Cs2AgScCl6 (P4/mmm) (biaxial ε∥ = +0.75%, (001) plane) was studied in DFT (PBEsol), where its energy relative to the unstrained cell equals 0.673 meV/atom and its mean in-plane stress, positive in tension equals 0.533 GPa.

ZrPb2O6 (C222) was studied in MACE-MPA-0 (machine-learned potential) (remark: without LO-TO splitting), where its top optical phonon equals 768 cm⁻¹.

MoPtNiAl3 (Amm2) (uniaxially strained by -2.4% along [100]) was studied in DFT (PBEsol), where its density of states within about 0.2 eV of the Fermi level equals 0.736 states/eV per atom, its energy relative to the unstrained cell equals 1.517 meV/atom and its uniaxial stress, positive in tension equals -1.005 GPa.

Within DFT (PBEsol), Ni4SiGe3 (Pm) is found to have a volume of 12.8 Å³ per atom.

Within DFT (PBEsol), P2O2Se (I4/mmm) is found to have a density of 4.703 g/cm³, a mean distance to the nearest neighbour of 2.178 Å, a lattice constant a of 3.412 Å, a lattice constant c of 10.49 Å and a mean distance from the Se site to its 22 nearest neighbours of 3.139 Å.

LaTeCl (P4/nmm) (uniaxially strained by -1.2% along [110]) was studied in DFT (PBEsol), where its mean electron mass equals 0.39 electron masses.

Within r2SCAN meta-GGA, Lu2Si2O7 (Fd-3m) (+1% uniaxial strain along [110]) (remark: doubtful) is found to have a mean electron mass of 1.81 electron masses.

Within DFT-LDA, InGaAl2O6 (Cm) (+1% uniaxial strain along [001]) is found to have a volume of 10.1 Å³ per atom.

Within PET-OMat-S+D3(BJ) (machine-learned potential), Ga2TeSe (P3m1) (biaxial ε∥ = +0.8%, (0001) plane) is found to have a volume of 27.4 Å³ per atom.

PbCaFeNbO6 (F-43m) was studied in CHGNet 0.3.0 (machine-learned potential) (remark: not the ground state; without LO-TO splitting), where its top optical phonon equals 838 cm⁻¹.

Ag2MnSiO4 (P-3m1) (biaxial ε∥ = +3%, (0001) plane) was studied in PBE+D3(BJ) (remark: doubtful), where its energy relative to the unstrained cell equals 23.96 meV/atom.

BaPb7Zn4S12 (Pm) was studied in revTPSS, where its mean electron mass equals 0.30 electron masses.

Ge2SSe (R-3m) was studied in PET-MAD-S 1.6 (machine-learned potential), where its energy of formation equals -0.15 eV per atom.

Within r2SCAN meta-GGA, Zr2Cd (I4/mmm) (remark: doubtful: it includes the strain energy of another functional's geometry) is found to have an energy of formation of -0.13 eV per atom.

Within DFT-LDA, RuCoNi2Si8 (P4mm) is found to have a density of states within about 0.4 eV of the Fermi level of 0.288 states/eV per atom.

Within PET-OMat-S (machine-learned potential), HfZrN2 (P-6m2) is found to have an energy of formation of -1.44 eV per atom.

Within DFT (PBE), RuCoIrPtSi8 (Pmm2) (-1.2% biaxial strain in the (001) plane) is found to have a volume of 14.9 Å³ per atom.

Within DFT (PBE), Ti3Ni3Ge2Si (P-6) is found to have an energy of formation of -0.70 eV per atom.

Within DFT (PBEsol), BaPbZr2O6 (Amm2) is found to have an energy of formation of -2.99 eV per atom.

demicheleite-(Br) (BiSBr) (Pnma) (-2.4% uniaxial strain along [001]) was studied in PET-OMAD-S+D3(BJ) (machine-learned potential), where its energy relative to the unstrained cell equals 1.569 meV/atom and its uniaxial stress, positive in tension equals -0.848 GPa.

Sn3GeS8 (P2/m) (at the lattice parameters of Sn3GeSe8) was studied in rev-vdW-DF2, where its hole mass (harmonic mean over directions) equals 0.394 m_e.

Within r2SCAN meta-GGA, Ba2ZrTiO6 (Pmm2) (biaxial ε∥ = -1%, (001) plane) is found to have a calculated smallest direct gap of 3.261 eV.

Within r2SCAN meta-GGA, Ti3MoAl8 (Amm2) (uniaxially strained by +1.5% along [100]) is found to have a volume of 15.6 Å³ per atom.

Within PET-OMat-S (machine-learned potential), Sn2CGe (P3m1) is found to have a volume of 22.7 Å³ per atom.